DFT results

Q: What does rev-vdW-DF2 give for the reaction CH3CH(CH3)NCH* → CH3C(CH3)NCH* + H* on Ni/Si-terminated NiSi(111) (remark: this method missed its lab check)?
A: The forward barrier E_a,fwd, referenced to the adsorbed reactant is 1.01 eV.